Computed values

r2SCAN gives Mg6GaSn in Amm2 an Im ε_inter at ħω = 0.5 eV of 120, an Im ε_inter at ħω = 0.75 eV of 104, an Im ε_inter at ħω = 1 eV of 74, an Im ε_inter at ħω = 1.25 eV of 59, an Im ε_inter at ħω = 1.5 eV of 40 and an Im ε_inter at ħω = 2 eV of 20. r2SCAN predicts that Ni2RuZnN in P4/mmm has an Im ε_inter at ħω = 0.5 eV of 18, an Im ε_inter at ħω = 0.75 eV of 18, an Im ε_inter at ħω = 1 eV of 33, an Im ε_inter at ħω = 1.25 eV of 32, an Im ε_inter at ħω = 1.5 eV of 23 and an Im ε_inter at ħω = 2 eV of 17. r2SCAN gives SrAu8Bi3 in R3m an Im ε_inter at ħω = 0.5 eV of 63, an Im ε_inter at ħω = 0.75 eV of 47, an Im ε_inter at ħω = 1 eV of 36, an Im ε_inter at ħω = 1.25 eV of 35, an Im ε_inter at ħω = 1.5 eV of 30 and an Im ε_inter at ħω = 2 eV of 27. r2SCAN gives AgAu4 in C2/m an Im ε_inter at ħω = 3 eV of 7.0 and an Im ε_inter at ħω = 5 eV of 4.4. r2SCAN predicts that Hf8Al in I4/mmm has an Im ε_inter at ħω = 0.5 eV of 94, an Im ε_inter at ħω = 0.75 eV of 78, an Im ε_inter at ħω = 1 eV of 54, an Im ε_inter at ħω = 1.25 eV of 39, an Im ε_inter at ħω = 1.5 eV of 27 and an Im ε_inter at ħω = 2 eV of 17. r2SCAN predicts that EuCd2P2 in P-3m1 has an Im ε_inter at ħω = 3 eV of 13 and an Im ε_inter at ħω = 5 eV of 11. r2SCAN gives Sc8P4Se3 in C2/m an Im ε_inter at ħω = 3 eV of 9.0 and an Im ε_inter at ħω = 5 eV of 7.4. r2SCAN predicts that VCoRh2 in P4/mmm has an Im ε_inter at ħω = 3 eV of 25 and an Im ε_inter at ħω = 5 eV of 7.2.